Task: estimate the r2SCAN+D4 result for the (110) face of CsCl-type cesium auride (15.5 Å thick film).
Answer: E_vac − E_VBM 3.92 eV
In the lab, CsAu (Pm-3m) shows an ionisation energy of 4 eV (photoemission threshold).

Q: What does PET-MAD-S 1.6 (machine-learned potential) give for AlInGa4P4As2 (Cm, no. 8)?
A: The cell volume per atom is 21.9 Å3/atom.

Task: estimate the PET-OMat-S (machine-learned potential) result for a Cd substitutional on Ag in NaAg2 (P6/mmm, no. 191) (1 out of 18).
Answer: substitution energy E_sub -0.23 eV

Task: estimate the LDA result for the (010) surface of AlGaAs2 (Cm) (6.0 Å film).
Answer: CBM depth below vacuum 4.73 eV

Q: What does PBEsol give for PtCuAl3 (P3m1)?
A: The a-axis lattice constant is 4.201 angstrom and the lattice constant c is 5.023 angstrom.

Q: What does PET-OMAD-S (machine-learned potential) give for NaLiS (F-43m, no. 216)?
A: The v_L (polycrystal) is 5.784 km/s, the transverse wave speed c_T in a polycrystalline solid is 2.561 km/s and the θ_D^el is 320.4 K.

Q: What does PET-OMAD-S (machine-learned potential) give for a neutral Ca vacancy in CaCuP (P6_3/mmc, no. 194) (24-atom supercell, referenced to the pure elements)?
A: The E_f is 3.81 eV.

Task: estimate the PBEsol result for the (0001) face of alpha-quartz silica (7.3 Å thick film).
Answer: CBM depth below vacuum 4.87 eV
Measurements on SiO2 (amorphous) find an electron affinity of 0.9 eV (298 K).

Task: estimate the rigid-ion Morse (force field) result for SnGe2SiO8 (Pm) (remark: doubtful: the cell and its end members may not have kept one structure).
Answer: excess enthalpy over a mechanical mixture of P2/m Ge3SiO8 and P2/m Sn3SiO8 22.98 meV/atom

Q: What does PET-OMat-S (machine-learned potential) give for a neutral Mo vacancy (next to 6 S) in WMo2S4Se2 (P3m1, no. 156) (36-atom supercell, referenced to the pure elements) (remark: doubtful: it includes the strain energy of another functional's geometry)?
A: The E_f is 6.25 eV.

Task: estimate the PBE result for the (010) surface of Mg2CdHgTe4 (Cm) (7.0 Å film).
Answer: avg. NN distance r_NN 2.789 angstrom, distance between the top and bottom atomic planes of the slab 5.121 angstrom and minimum nearest-neighbour distance 2.749 angstrom

Q: What does r2SCAN give for a neutral Ti vacancy in ordered Zr0.5Ti0.5Si2 (Amm2, no. 38) (30-atom host supercell)?
A: The average outward movement of the atoms coordinating the defect site is -0.089 angstrom and the greatest distance moved by any host atom is 0.144 angstrom.